Within DFT-r2SCAN, a sheet of ZrTe2I2 is found to have a theoretical lowest direct bandgap of 1.321 eV.